{"formula": "YScAlIn3Te6", "sg": "C2", "xc": "LAK", "remark": "doubtful: it includes the strain energy of another functional's geometry", "energy of mixing from YSc2In3Te6 and YAl2In3Te6 in the C2/m structure [meV/atom]": 6.056}
{"formula": "silver indium selenide", "sg": "#166", "case": "silver-site manganese, doped with 25% manganese", "xc": "DFT (LDA)", "remark": "doubtful: the moment doesn't fit the electron count, so bands are partly filled on this k-mesh", "net spin moment of the cell [μB]": 4.902, "largest spin moment on one atom [μB]": 4.097}
{"formula": "TaMoS3Se", "sg": "#1", "case": "molybdenum-site tungsten (next to 3 S and 3 Se), 1 in every 4 substituted", "xc": "optB88-vdW", "density of states within about 0.4 eV of the Fermi level [states/eV per atom]": 0.517}
{"formula": "Cd3Zn5Te8", "sg": "#25", "case": "neutral antisite cadmium on the zinc sublattice (site 1 of 4), 32-atom supercell, elemental reference states", "xc": "PET-OMat-S (machine-learned potential)", "formation energy [eV]": 0.1}
{"formula": "CoNiCuSi", "sg": "#216", "case": "cobalt-site iridium, 1 in every 8 substituted", "xc": "DFT (r2SCAN)", "remark": "doubtful", "substitution energy [eV]": -0.3}
{"formula": "La2Sb", "sg": "P4/nmm", "case": "(101) surface, 16.4 Å film", "xc": "r2SCAN+SOC", "density of states within about 0.2 eV of the Fermi level [states/eV per atom]": 1.185}
{"formula": "K2TeS3", "sg": "P21/c", "case": "Sb substituting for Te, 1 in 4", "xc": "LAK", "remark": "doubtful: it includes the strain energy of another functional's geometry", "substitution energy [eV]": 0.0}
{"formula": "Mn3Al3SiGe2", "sg": "#42", "xc": "SevenNet-0 (machine-learned potential)", "formation energy [eV/atom]": -0.3}
{"formula": "Cs2OsO2Cl4", "sg": "#139", "xc": "r2SCAN+rVV10", "hole mass (harmonic mean over directions) [m_e]": 2.393}
{"formula": "(110) WRh8 surface", "sg": "#139", "case": "film 11.4 angstroms in thickness", "xc": "r2SCAN+D3(BJ)", "surface energy [J/m2]": 3.0}
{"formula": "BiF3", "sg": "Pnma", "case": "neutral H interstitial, 32-atom cell", "xc": "DFT (PBEsol)", "net spin moment of the cell [μB]": 1, "largest spin moment on one atom [μB]": 0.186}
{"formula": "Cs2CdGeTe4", "sg": "I-42m", "xc": "DFT (PBEsol)", "remark": "without LO-TO splitting", "highest zone-center phonon frequency [cm-1]": 219}
{"formula": "Hg3Zn2Te5", "sg": "#44", "xc": "PET-OMAD-S (machine-learned potential)", "shear modulus (Hill average) [GPa]": 14.43, "Young's modulus (Hill average) [GPa]": 38.90, "Poisson's ratio (Hill average)": 0.348, "longitudinal speed of sound in a polycrystal [km/s]": 2.941, "transverse speed of sound in a polycrystal [km/s]": 1.420, "elastic Debye temperature [K]": 150.0}
{"formula": "Pt4Se7Te", "sg": "P3m1", "case": "As substituting for Se (site 1 of 7), 1 in 21", "xc": "r2SCAN+D3(BJ)", "lattice constant a [Å]": 3.781, "lattice constant c [Å]": 20.45, "mean distance from the doped site to its 3 nearest neighbours [Å]": 2.495, "change in volume per atom [%]": -1.099}
{"formula": "(0001) Mg2In3 surface", "sg": "#166", "case": "film 12.2 angstroms in thickness", "xc": "DFT (r2SCAN)", "surface energy [J/m2]": 0.6}
{"formula": "Rb3PtH5", "sg": "#127", "case": "neutral rubidium vacancy (8-fold site), 36 atoms per supercell", "xc": "r2SCAN+D3(BJ)-ATM", "net spin moment of the cell [μB]": 1, "largest spin moment on one atom [μB]": 0.267}
{"formula": "(10-10) MgScGa surface", "sg": "#189", "case": "film 12.0 angstroms in thickness", "xc": "r2SCAN+D3(BJ)-ATM", "work function [eV]": 3.5}
{"formula": "La2ScPt3Si4", "sg": "#115", "case": "neutral antisite scandium on the platinum sublattice (4-fold site), 30 atoms per supercell", "xc": "DFT (r2SCAN)", "mean outward shift of the defect site's first shell of neighbours [Å]": 0.064, "largest shift of a host atom [Å]": 0.135}
{"formula": "Pd2AsSe", "sg": "#14", "xc": "r2SCAN+rVV10", "density of states within about 0.4 eV of the Fermi level [states/eV per atom]": 0.457}
{"formula": "Sr2SiO4", "sg": "Fddd", "xc": "MACE-MPA-0 (machine-learned potential)", "formation energy [eV/atom]": -3.1, "observed": "Sr2SiO4 (phase not stated): formation enthalpy = -3.4121 eV/atom (298 K)"}
{"formula": "IrCoCuAl", "case": "film, in (110) orientation,, ca. 8 Å thick, outermost aluminum exchanged for nickel", "xc": "DFT (LDA)", "work function [eV]": 5.0}
{"formula": "(11-20) MgCd2SSe2 surface", "sg": "#156", "case": "film 7.8 angstroms in thickness", "xc": "hybrid DFT (HSE06)", "remark": "doubtful: it includes the strain energy of another functional's geometry", "surface energy [J/m2]": 0.5}
{"formula": "YSc3Al2N6", "sg": "#10", "case": "neutral antisite yttrium on the scandium sublattice (site 2 of 2), 24-atom supercell, elemental reference states", "xc": "hybrid DFT (HSE06)", "remark": "doubtful: it includes the strain energy of another functional's geometry", "formation energy [eV]": 0.6}
{"formula": "(001) LaYGe3 surface", "sg": "#63", "case": "film 8.0 angstroms in thickness", "xc": "DFT (r2SCAN)", "mean distance to the nearest neighbour [Å]": 2.747, "distance between the film's outermost nuclei [Å]": 6.527, "shortest distance between two atoms [Å]": 2.480}